{"compound": "dissociation of adsorbed Al(CH3)Cl2 into adsorbed Al(CH3)Cl and Cl on Ni(111)", "method": "optB88-vdW//rev-vdW-DF2", "remark": "the same calculation in rev-vdW-DF2 missed its lab check; a bond is so stretched that an adsorbate may be little more than its pieces", "activation barrier from the adsorbed reactant [eV]": 0.01}
{"compound": "SiH3CH2CHCH2(a) → CH2CHCH2(a) + SiH3(a), NiSi(111), Ni/Si termination", "method": "RPBE//rev-vdW-DF2", "remark": "a much lower path may exist", "activation barrier from the adsorbed reactant [eV]": 1.53, "energy of the transition state relative to the gas-phase reactant [eV]": 0.79}
{"compound": "reaction Ir(Me-amd)(CO)* → Ir(Me-amd)* + CO* on Al/Ir-terminated IrAl(110)", "system": "Me-amd: N,N'-dimethylacetamidinate", "method": "optB88-vdW//rev-vdW-DF2", "remark": "the same calculation in rev-vdW-DF2 missed its lab check", "activation barrier from the adsorbed reactant [eV]": 1.18}
{"compound": "dissociation of adsorbed MoOBr2 into adsorbed MoBr2 and O on Mo(110)", "method": "RPBE//rev-vdW-DF2", "remark": "the saddle has no imaginary mode on a rigid slab; the barrier may be too low, as DFT didn't follow the whole path; the top lies below the separated reactants or products", "activation barrier from the adsorbed reactant [eV]": -0.01}
{"compound": "splitting of chemisorbed SiH2Cl2 into adsorbed SiH2Cl and a chlorine adatom on Si-terminated Mo5Si3(110)", "method": "r2SCAN+rVV10//rev-vdW-DF2", "remark": "the same calculation in rev-vdW-DF2 missed its lab check; it probably has a faster way to split", "activation barrier from the adsorbed reactant [eV]": 1.18, "energy of the transition state relative to the gas-phase reactant [eV]": -0.32}
{"compound": "dissociation of adsorbed CH3C(C)C(CH2)CH3 into adsorbed CH3C(CH2)C(C)CH2 and H on Ru(10-15)", "method": "optB88-vdW//rev-vdW-DF2", "remark": "the same calculation in rev-vdW-DF2 missed its lab check", "activation barrier from the adsorbed reactant [eV]": 0.19}
{"compound": "reaction AlCpI2* → AlI2* + (Cp)* on Al/Co-terminated CoAl(110)", "method": "rev-vdW-DF2", "remark": "this method missed its lab check; a bond is so stretched that an adsorbate may be little more than its pieces; close to its periodic image, so may depend on the cell's size; the barrier may be far too high, as the path may not begin at the reactant's lowest pose; only an estimate, as no saddle converged", "activation barrier from the adsorbed reactant [eV]": 0.73}
{"compound": "the reaction SiCl2* → SiCl* + Cl* on Rh(111)", "method": "RPBE//rev-vdW-DF2", "activation barrier from the adsorbed reactant [eV]": 0.15, "energy of the transition state relative to the gas-phase reactant [eV]": -2.37}